DFT results

According to r²SCAN (relaxing), the tungsten Σ5(310) boundary with an interstitial chlorine impurity at site #1 has a ΔE_seg per defect of -3.76 eV, a γ_GB of -1.38 J m-2 and a volume expansion per unit boundary area of 1.15 angstrom.

According to HSE06 + SOC, Ga for Si in plane 3 (site 1, with 2 Ge and 2 Si as neighbours) at a contact of amorphous Ti0.50(Si,Ge)0.50 on Si0.5Ge0.5, sample 3 has a segregation energy relative to the bulk of -0.648 eV and a shift in the Schottky barrier for electrons of 0.239 eV.